Computed values

Compound  System  Method  Alloy formation energy referenced to the corresponding HfSeS and HfTeS sheets [meV atom⁻¹]
Hf3TeSe2S3  nanosheet  PBEsol  0.862